Computed values

A (100) slab of CuRhV6 (Pm-3) was studied in r2SCAN, where its surface energy equals 2.85 J/m^2.

Within r2SCAN, Pd6TiCa (P4/mmm) is found to have a r2SCAN resistivity of a square wire of width 8 nm at 300 K, including any spin-orbit correction of 30.1 micro-ohm cm, a r2SCAN Drude scattering time τ of electrons at 300 K, including any SOC correction of 14.7 fs, a r2SCAN Ziman electron-phonon resistivity at 77 K, SOC-corrected where applicable of 4.55 micro-ohm cm, a Drude plasma energy at the r2SCAN level, with any correction for the spin-orbit interaction of 3.67 eV, a relative increase in electron-phonon resistivity with temperature at 300 K in r²SCAN (spin-orbit correction included, if any) of 0.352 % per K and a ratio of the largest to the smallest principal resistivity of 1.29.

Within r2SCAN, YBC (C2/m) is found to have a formation energy from the elements of -0.58 eV/atom.

Within r²SCAN's bands fitted to HSE06's (with spin-orbit coupling), beryllium diphosphide (C2/c) is found to have a bandgap of the input band structure (HSE06 with SOC) of 1.52 eV.